First-principles data

Within r²SCAN, RhTlCsF6 in No. 149 is found to have a field gradient Vzz (Cs) of -2.56 ×10²¹ V/m², a field gradient's asymmetry (Cs) of 0.00, a quadrupole coupling size (Cs) of 0.212 MHz, a highest NQR line (Cs) of 0.045 MHz, a field gradient Vzz (Tl) of 13.8 ×10²¹ V/m² and a field gradient's asymmetry (Tl) of 0.00.
Al2ZnPt2PdZr3 in No. 38 was studied in r²SCAN, where its shear modulus equals 47.7 GPa, its Young's modulus equals 130 GPa, its Poisson ratio equals 0.36, its density equals 9.34 g/cm³, its hydrostatic bulk modulus equals 156 GPa and its universal anisotropy index equals 5.1.
Within r2SCAN+rVV10 shifted to the HSE06 gap, Rb2SiSe2S in No. 12 is found to have an onset of direct absorption at 1 per μm of 4.01 eV, a theoretical onset above band gap of 0.54 eV, an onset of direct absorption at 10 per μm of 4.35 eV, a direct absorption at 589 nm of 0.00 per μm and an efficiency of an ideal solar cell 0.5 μm thick by direct absorption of 0.2 %.
Within r²SCAN, Al4AuLaGe2 in No. 166 is found to have a reflectance (450 nm) of 48 %, a reflectance (550 nm) of 51 %, a reflectance (633 nm) of 48 % and a reflectance (650 nm) of 47 %.
RuSeS in No. 198 was studied in r²SCAN, where its field gradient Vzz (S) equals 13.3 ×10²¹ V/m², its field gradient's asymmetry (S) equals 0.00, its quadrupole coupling size (S) equals 22.3 MHz and its highest NQR line (S) equals 11.1 MHz.
HgKCsBr4 in No. 11 was studied in r2SCAN+rVV10 shifted to the HSE06 gap, where its refractive index at long wavelengths equals 1.80, its electronic permittivity equals 3.26, its refractive index at 589 nm equals 1.86, its birefringence at long wavelengths equals 0.024, its birefringence at 589 nm equals 0.020 and its Abbe number equals 18.
Zn3CuCa in No. 63 was studied in r²SCAN, where its interband ε2 (3 eV) equals 9.1 and its interband ε2 (5 eV) equals 4.2.
C17H17ClN2O in No. 2 was studied in r2SCAN+rVV10, where its energy of formation equals -0.12 eV/atom.
MoVSb4 in No. 8 was studied in r²SCAN, where its electrons per atom (filled shells, V 3d) equals 4.1, its band centre from the Fermi level (filled shells, V 3d) equals -1.74 eV, its electrons per atom (filled shells, Mo 4d) equals 5.6, its band centre from the Fermi level (filled shells, Mo 4d) equals -2.59 eV, its electrons per atom (filled shells, Sb 5s) equals 1.6 and its band centre from the Fermi level (filled shells, Sb 5s) equals -9.83 eV.
Within r²SCAN, RhFeLaGe2 in No. 119 is found to have an elastic constant (C11) of 175 GPa, an elastic constant (C12) of 74.6 GPa, an elastic constant (C13) of 90.0 GPa, an elastic constant (C33) of 142 GPa, an elastic constant (C44) of 58.5 GPa and an elastic constant (C66) of 27.4 GPa.
Within r²SCAN, Ga3PdCo2 in No. 123 is found to have a mean Bader basin volume (Co) of 12.1 Å³, a mean Bader basin volume (Pd) of 16.4 Å³ and a mean Bader basin volume (Ga) of 11.7 Å³.
Within r²SCAN, InNiNd in No. 189 is found to have an elastic constant (C11) of 116 GPa, an elastic constant (C12) of 61.9 GPa, an elastic constant (C13) of 76.4 GPa, an elastic constant (C33) of 97.2 GPa and an elastic constant (C44) of 45.6 GPa.
Pd2Rh2Ce2LaSi4 in No. 71 was studied in r²SCAN, where its resistivity times mean free path along worst axis equals 32.4 ×10⁻¹⁶ Ω m².
Within HSE06, Sr2NiPdO5 in Cmc21 is found to have a sizes of the largest moments within atomic spheres (Ni) of 1.62 μB.
VCuFrF6 in No. 74 was studied in r2SCAN+U, where its net moment equals 0.22 μB/atom.
CmIr2 in Fd-3m was studied in r²SCAN, where its interband ε2 (0.5 eV) equals 84, its interband ε2 (0.75 eV) equals 76, its interband ε2 (1 eV) equals 66, its interband ε2 (1.25 eV) equals 47, its interband ε2 (1.5 eV) equals 48 and its interband ε2 (2 eV) equals 36.